DFT (r2SCAN) run on CdAg2Mg (Fm-3m), r2SCAN lattice parameters and atomic positions finished: ⟨v_F⟩ = 14.6 ×10⁵ m/s
r2SCAN+rVV10 run on BF3 adsorbed on Si(100)-(2×1) with one NH2 and one H per dimer, all NH2 on the same side of the row, adsorbed as the whole molecule, 0.85 per square nanometre finished: q_ads (Bader, net) = -0.13 e, shift in the local vacuum level above the surface upon adsorption = 0.25 eV
scalar-relativistic PBE0 run on Cl–Re pair (neutral atoms, isolated), lowest electronic state found, relative to the separated-atom limit (remark: not checked against measurements) finished: V(r = 0.3 Å) = 7426.2 eV, V(r = 0.35 Å) = 4967.4 eV, V(r = 0.4 Å) = 3434.8 eV, V(r = 0.45 Å) = 2418.8 eV, V(r = 0.5 Å) = 1736.4 eV, V(r = 0.6 Å) = 957.0 eV
PBEsol + Boltzmann transport with a constant mean free path run on PbMgCa (Pnma), structure optimized with r2SCAN, axes chosen so that c > a > b (remark: the same calculation in r2SCAN missed its lab check; its Fermi surface is small, so slight doping could change this greatly) finished: ordinary low-field Hall coefficient R_H for B ∥ a at 295 K (negative for electrons) = -37.5 ×10⁻¹⁰ m³/C, ordinary Hall coefficient for B ∥ b and ω_cτ ≪ 1 at 295 K (R_H < 0 for electrons) = 4.10 ×10⁻¹⁰ m³/C, initial slope dρ_H/dB of the ordinary Hall resistivity at 295 K for B ∥ c (negative if electron-like) = 42.3 ×10⁻¹⁰ m³/C, 295 K ordinary Hall coeff. (low field, avg. over directions, − for electrons, + for holes) = 2.94 ×10⁻¹⁰ m³/C
rev-vdW-DF2//r2SCAN+rVV10 run on AlCl3 adsorbed on β-Si3N4(0001) with 6.0 Cl and 6.0 NH per nm², coverage 0.67 per nm², intact (remark: not checked against measurements) finished: adsorption energy E_ads, with ½ E(Al2Cl6) as the adsorbate reference = 0.21 eV
rev-vdW-DF2//r2SCAN+rVV10 run on Mo(110) with an adatom, reaction Mo(acac)3* → Mo(acac)3(g) at the added Mo atom (originally bonded to 4 Mo), 1.75 nm² cell (remark: not checked against measurements; a state may be metastable) finished: etch product desorption energy = 7.13 eV
rev-vdW-DF2 run on decomposition of surface-bound Ru(CH2C(CH)CH2) to adsorbed Ru and adsorbed CH2C(CH)CH2 on ruthenium (10-15) (remark: this method puts whole depositions too far uphill) finished: ΔE of reaction with adsorbates at infinite separation = -0.19 eV
scalar-relativistic LDA run on an isolated pair of neutral Mg and I atoms, lowest electronic state found, head-on collision, by centre-of-mass energy (remark: not checked against measurements) finished: turning-point distance for a collision energy of 1 eV = 1.920 Å, turning-point distance for a collision energy of 3 eV = 1.821 Å, turning-point distance for a collision energy of 10 eV = 1.615 Å, turning-point distance for a collision energy of 30 eV = 1.341 Å, turning-point distance for a collision energy of 100 eV = 1.022 Å, turning-point distance for a collision energy of 300 eV = 0.780 Å
DFT (LDA) run on parallel bilayer of MoSi2N4 midway between AbBcBbA BcCaCcB and AbBcBbA CaAbAaC stacking, stacking listed bottom to top, anions in uppercase, under an out-of-plane electric field D/ε0, positive pointing up, fixed atomic positions (remark: not checked against measurements) finished: energy relative to AbBcBbA BcCaCcB stacking at -2 V/nm = 8.65 meV per unit cell, energy relative to AbBcBbA BcCaCcB stacking at -1 V/nm = 9.20 meV per unit cell, energy relative to AbBcBbA BcCaCcB stacking at -0.4 V/nm = 9.52 meV per unit cell, energy relative to AbBcBbA BcCaCcB stacking at 0 V/nm = 9.74 meV per unit cell, energy relative to AbBcBbA BcCaCcB stacking at 0.4 V/nm = 9.95 meV per unit cell, energy relative to AbBcBbA BcCaCcB stacking at 1 V/nm = 10.27 meV per unit cell
rev-vdW-DF2//r2SCAN+rVV10 run on otherwise H-covered Si(001)-2×1, with its top two layers of Ge, reaction B2H6(g) → BH3* + BH3(g) (dissociative adsorption) at the two atoms of one dimer (bare Ge and bare Ge), periodic surface cell, 2.36 nm² (remark: not checked against measurements) finished: precursor-state adsorption energy before reaction (negative = bound) = -0.32 eV, reaction energy from separated reactants to separated products = 0.84 eV
ωB97M-V//r2SCAN+rVV10 run on chlorinated (-111)-oriented slab of monoclinic HfO2 with 9.2 × 10¹⁴ chlorine atoms per cm², reaction Hf(NMe2)4* → Hf vacancy + Hf(NMe2)4(g) at a top Hf atom (originally bonded to 4 O and 3 Cl), 1.31 nm^2 surface supercell (remark: not checked against measurements; a state may be metastable; includes the strain of a crowded layer; may include a rearrangement of the surface) finished: etch product desorption energy = 1.04 eV
LAK on r2SCAN geometries run on amorphous In-Zn mixed oxide with a molar In-to-Zn ratio of 1:5, Zn atom (bonded to 5 O; to 4 O without the defect; 2.46 Å from the defect) at an O vacancy holding two H (charge +2; as one H on metal and a hydroxyl; the missing O was bonded to 1 In and 3 Zn; nearest metals Zn at 1.9 Å, Zn at 2.2 Å, In at 2.3 Å, Zn at 2.8 Å and Zn at 3.1 Å) (remark: such values missed their lab check; a learned potential made the glass) finished: nuclear quadrupole coupling constant C_Q of ⁶⁷Zn = 16.4 MHz
r2SCAN+rVV10 run on fluorinated (111)-oriented slab of bixbyite In2O3 with 3.4 × 10¹⁴ fluorine atoms per cm², reaction In(C2H5)2* + F* + Zn(C2H5)2(g) → In(C2H5)3* + ZnF(C2H5)(g) at a top In atom (originally bonded to 3 O and 3 F), 1.78 nm^2 surface supercell (remark: not checked against measurements; a state may be metastable) finished: reaction energy of ligand uptake = 1.13 eV
DFT (r2SCAN) run on indium phosphide (F-43m), [100] tensile test at a constant confining pressure of 4 GPa, other stresses relaxed, stress and strain measured from the hydrostatically compressed state finished: relative change in volume ΔV/V_0 under 15% tensile strain = 4.2 %, relative change in volume ΔV/V_0 under 17.5% tensile strain = 5.1 %, relative change in volume ΔV/V_0 under 20% tensile strain = 6.1 %, relative change in volume ΔV/V_0 under 22.5% tensile strain = 7.2 %, relative change in volume ΔV/V_0 under 25% tensile strain = 8.3 %
PBE0-D3(BJ)/SMD//B3LYP-D4 with 12 explicit outer waters run on the aqueous equilibrium [VO2(OH)2]⁻ + H4SiO4 ⇌ [VO2(H3SiO4)(OH)]⁻ + H2O, ligand, in any protonation state: silicate (remark: not checked against measurements, and ωB97M-V/SMD's mean absolute error on binding constants is 1.8 log units) finished: decimal logarithm of the equilibrium constant K at 25 °C = 2.9
HISS run on chlorine interstitial defect in amorphous In-Ga-Zn oxide of metal composition In:Ga:Zn = 10:1:1, at a site where it rests at charge -1 as a chloride ion, with Cl bonded to In at 2.65 Å, In at 2.69 Å, In at 2.99 Å, In at 3.00 Å, Fermi level at the conduction band minimum, against ½Cl2 (remark: a learned potential made the glass; not checked against measurements; one site in one model) finished: charged-state formation energy (q = -1) = -1.16 eV
r2SCAN-D4//PBE0-D3(BJ) run on gas-phase reaction IrHF2 → IrF + HF (remark: not checked against measurements; the saddle lies below the separated products) finished: single-step barrier height in enthalpy at 298 K = 154.2 kJ/mol
r2SCAN+rVV10 run on calcium- and silicon-codoped wurtzite AlN, with 12.5% and 12.5% of cation sites occupied, respectively, no applied stress, one SQS realization with cell contents Al36Ca6Si6N48 finished: density = 3.244 g cm⁻³, effective frequency of polar phonons polarised perpendicular to c = 610 cm⁻¹, ω_eff,∥ of the polar phonons (∥ c) = 574 cm⁻¹
r2SCAN+rVV10 run on Be-doped rock-salt MgO (2 Be replacing Mg in 16 formula units), one quasi-random cell, (001) film clamped to the lattice of NbN, space group P1, pseudocubic axes a ≤ b (remark: not checked against measurements) finished: lattice parameter along the a axis = 4.399 Å, cell parameter along the b axis = 4.416 Å, lattice parameter c = 4.026 Å, cell volume per formula unit = 19.55 Å^3, maximum lattice angle deviation from 90° = 0.7 deg
rev-vdW-DF2 run on NH(ads) layer on hex-MoSi2(10-11) (Si-term.), cell cross-section 1.07 nm^2 finished: electron work function at a surface coverage of 9.4 nm⁻² = 3.01 eV, mean net charge per adsorbate from Bader analysis, coverage 9.4 per nm² = -1.50 e, electron work function at a surface coverage of 11.2 nm⁻² = 3.29 eV, mean net charge per adsorbate from Bader analysis, coverage 11.2 per nm² = -1.49 e
HISS run on wurtzite aluminum nitride (P63mc), N(Al), μ_tot(q = +3) = 1 μB, μ_tot(q = +2) = 0 μB, q = +2 in a metastable atomic configuration finished: mass-weighted lattice relaxation ΔQ between the +3 and +2 charge states = 1.32 amu^½ Å, largest shift in atomic position between the relaxed +3 and +2 charge states = 0.15 Å
DFT (r2SCAN) run on amorphous phase of In-Ga-Zn-O with 4:2:3 cation stoichiometry, O atom (bonded to 2 In and 1 Zn; 3.32 Å from the defect) at an O vacancy (charge +2; the missing O was bonded to 4 In; nearest metals In at 2.3 Å, In at 2.3 Å, In at 2.6 Å, In at 2.6 Å and In at 3.3 Å) (remark: such values missed their lab check; a learned potential made the glass) finished: NQCC C_Q for ¹⁷O = 5.80 MHz, electric field gradient asymmetry parameter = 0.13
PBEsol ΔSCF on r2SCAN+rVV10 geometries run on bare W(110), surface W atom (bonded to 10 W, and to 3 C of the adsorbate; level with the adsorbate-free surface's top heavy atom) beside reacted thiophene (split into C4H4 (on W) and S (on W)), coverage 0.88 per nm² (remark: its lab check passed, but had no case like this; other products may be lower) finished: W 4f7/2 core-level binding energy relative to E_F (calibrated against one experimental peak) = 31.21 eV, tungsten 4f7/2 core-electron binding energy shift (ΔCEBE) from the same level in the substrate = -0.18 eV
DFT (r2SCAN) run on In+Ta co-substituted HfO2 with the tetragonal P42/nmc structure (cation-site fractions: 6.25% In, 6.25% Ta), no applied stress, one SQS realization with cell contents Hf28In2Ta2O64 (remark: the same calculation in r2SCAN+rVV10 missed its lab check; the tetragonal cell is distorted, and is tetragonal only on average) finished: mean static dielectric constant at fixed strain = 62.0, smallest principal component of the clamped static dielectric tensor = 18.1, intermediate principal value of the clamped static dielectric tensor = 64.2, largest principal static dielectric constant at fixed strain = 103.7